PET-OMAD-S (machine-learned potential) gives LiAsF₆ (R-3, no. 148) (uniaxial ε_[11-20] = -3%, ε⊥ = 0) an elastic strain energy of 1.171 meV atom⁻¹ and a uniaxial normal stress (compression negative) of -1.065 GPa.
rVV10 predicts that Mo2S3Se (Pmm2) (remark: doubtful: it includes the strain energy of another functional's geometry) has an enthalpy of formation of -0.85 eV per atom.
r2SCAN+rVV10 predicts that Cd₂AsBr (R3m, no. 160) (remark: doubtful: it includes the strain energy of another functional's geometry) has an enthalpy of formation of -0.44 eV per atom.
r2SCAN gives ordered Hf₀.₇₅Ti₀.₂₅N (Pm-3m, no. 221) a volume per atom of 11.1 Å3/atom.
PBEsol gives HfGeSi4N8 (F-43m) a C44 of 192.9 GPa, a VRH Poisson's ratio of 0.271, a longitudinal wave velocity of the polycrystalline aggregate of 8.697 km/s, a polycrystalline shear wave velocity of 4.873 km/s and a Debye temperature derived from elastic moduli of 765.7 K.
MACE-MPA-0 (machine-learned potential) gives MoMnP₂ (P-3m1, no. 164) an enthalpy of formation of -0.58 eV per atom.
PBEsol gives GaAl₂As₂P (P3m1, no. 156) a volume per atom of 22.0 Å3/atom.
r2SCAN+rVV10 gives TiSO₅ (Pnma, no. 62) (remark: doubtful: it includes the strain energy of another functional's geometry) an enthalpy of formation of -2.30 eV per atom. Experimentally, TiSO5 (phase not stated) has a formation enthalpy of -1637 kJ/mol, or -2.4238 eV/atom (298 K).
PBE0@PBE predicts that Hf₃SiO₈ (P2/m, no. 10) (at p = 3 GPa) has a theoretical bandgap energy of 5.60 eV.
optB88-vdW gives Ge3Sn3N8 (Pm) (remark: doubtful: the gap is so narrow that the bands may be inverted) a conduction-band effective mass of 0.15 mₑ.
PBE predicts that ordered Ga₀.₇₅Al₀.₂₅Sb (P3m1, no. 156) has an enthalpy of formation of -0.16 eV per atom.
SevenNet-l3i5 (machine-learned potential) gives Ba₂TiMnO₆ (Fm-3m, no. 225) (remark: not the ground state) a longitudinal wave velocity of the polycrystalline aggregate of 6.621 km/s, a polycrystalline shear wave velocity of 3.852 km/s and a Debye temperature derived from elastic moduli of 542.9 K.